Computed values

ωB97M-V//r2SCAN+rVV10 with a CCSD(T) cluster correction gives the reaction Cl* + H* → HCl(g) (recombinative desorption) at the two atoms of one dimer (Si-Cl and Ge-H) on H-precovered Si0.75Ge0.25(001)-(2×1), reaction site excepted, under −1.0% epitaxial strain to match Si (lateral cell area of 2.36 nm²) (remark: r2SCAN+rVV10 missed its lab check on barriers; no saddle was found; one random arrangement of the alloy) an activation energy E_a of 2.66 eV.
r2SCAN+rVV10 predicts that the reaction AlHMe2 → AlMe2* + H* (dissociative adsorption) on Mo(110) clean surface (lateral cell area of 1.12 nm²) (remark: this method missed its lab check on barriers; a barrierless path may exist) has a surface reaction barrier from the adsorbed reactant, E_act of 0.07 eV, a ΔE_TS with reactants at infinite separation as reference of -2.80 eV and a reverse barrier of 0.12 eV.
HSE06-D3(BJ)//r2SCAN+rVV10 gives the etch step (*O)2GeF2 + H2O(g) → (*O)GeF2(OH) + *OH (H2O breaking the Ge-O back bond; once the site has reacted with 1 HF; Ge in place of the reacting Si atom) on α-cristobalite SiO2(101) with 4.9 single silanols per nm² (1.63 nm² cell) (remark: r2SCAN+rVV10 missed its lab check on barriers) an E(TS) − E(adsorbed reactants) of 0.67 eV, a saddle-point energy relative to the separated-reactant asymptote of 0.23 eV, a reverse barrier of 0.24 eV and an overall reaction barrier, taken as the greatest climb from any state to one after it of 0.67 eV.
rev-vdW-DF2//r2SCAN+rVV10 gives the reaction Si2H6(g) → SiH3* + SiH3* (dissociative adsorption) at two neighbouring rebonded atoms at a step's foot (bare Si and bare Si) on Si(001)-(2×1) with SB steps having rebonded edges and H passivation away from the reaction site (lateral cell area of 4.73 nm²) (remark: r2SCAN+rVV10 missed its lab check on barriers) a surface reaction barrier from the adsorbed reactant, E_act of 0.11 eV, a ΔE_TS with reactants at infinite separation as reference of -0.33 eV, a reverse barrier of 2.41 eV and an effective energy barrier (largest climb from any state to any later state on the path) of 0.11 eV.
ωB97M-V//r2SCAN+rVV10 gives the reaction AsH3(g) → AsH2* + H* (dissociative adsorption; AsH2 goes to the Ga atom and H to the As atom) at two bonded surface atoms (bare Ga and bare As) on clean GaAs(110) (1.35 nm² cell) (remark: r2SCAN+rVV10 missed its lab check on barriers) a surface reaction barrier from the adsorbed reactant, E_act of 1.52 eV, a ΔE_TS with reactants at infinite separation as reference of 0.86 eV and a reverse barrier of 1.59 eV.
r2SCAN+rVV10 gives the etch step *Ru + *Br → RuBr(g) (the Ru is an adatom, and takes Br from the terrace) on Ru(0001) with 1.0 Br per nm² on its terrace (1.01 nm² cell) (remark: not checked against measurements; a structure isn't fully relaxed) an energy barrier of 0.43 eV and a reverse activation energy from the adsorbed products of 0.04 eV.
HSE06-D3(BJ)//r2SCAN+rVV10 predicts that the etch step HCl(g) → Cl (on 1 Si) + H (on 1 N) (HCl splitting its H-Cl bond, starting over Si and N) on clean β-Si3N4(10-10) surface (1.32 nm² slab model) (remark: not checked against measurements; a barrierless path may exist) has an E(TS) − E(adsorbed reactants) of 0.14 eV and a saddle-point energy relative to the separated-reactant asymptote of -0.55 eV.
optB88-vdW//r2SCAN+rVV10 predicts that the reaction MoCp2H2 → MoH2(C5H5)* + C5H5* (MoCp2H2 = bis(cyclopentadienyl)dihydridomolybdenum) on clean Pt(111) surface (slab cell with a surface area of 1.07 nm²) (remark: r2SCAN+rVV10 missed its lab check on barriers; a higher saddle may lie on the way; its electronic state is in doubt; the adsorbed molecule has a nearly broken bond; the path was followed in a higher electronic state) has an E_TS − E_IS, with the adsorbed state as initial state (IS) of 0.33 eV.